DFT results

Boltzmann equation in PET-OMat, on a structure that the potential relaxed and DFT didn't predicts that copper(II) chromate (CuCrO₄) [P1̄, No. 2] (temperature: 300, grain: 20) has an average phonon linewidth-to-frequency ratio at 300 K from the Boltzmann transport equation with a machine-learned interatomic potential of 4.10 %, a ratio of coherences' conductivity κC to total lattice thermal conductivity at 300 K (Boltzmann equation, machine-learned force field) of 10.64 %, a proportion of heat-carrying phonon scattering due to 4-phonon interactions at 300 K (Peierls-Boltzmann equation, machine-learning force field) of 19.6 % and a cutoff MFP giving half of the total lattice thermal conductivity at 300 K by the BTE with a machine-learned force field of 16.4 nm.
Boltzmann equation in the hybrid HSE06+D3 predicts that TlHgO [C2/m, No. 12] (remark: relaxed again to a volume 13% smaller than its try's) has a ratio of κL along the most conductive direction to that along the least conductive at 300 K (Boltzmann transport, HSE06) of 4.61, a relative coherence contribution to the lattice thermal conductivity at 300 K (BTE, HSE06) of 5.00 %, a mean relative phonon linewidth at 300 K (BTE, HSE06) of 3.20 %, a phonon thermal conductivity κph in the direction where it is lowest, from the Boltzmann equation with HSE06 at 300 K of 0.90 W m-1 K-1 and an orientation-averaged phonon thermal conductivity at 300 K calculated with the HSE06 hybrid functional of 2.22 W m-1 K-1.
G₀W₀@r2SCAN (with r2SCAN's spin-orbit coupling added) gives In₅Se₅Br [Pmn2₁, No. 31] a calculated direct QP gap (G₀W₀+SOC) of 1.51 eV and a smallest vertical gap minus band gap by single-shot GW including spin-orbit effects of 0.10 eV.
perturbation theory (r2SCAN) predicts that alpha-lanthanum sulfide has an ε_inf specified in the AMSET settings of 6.9.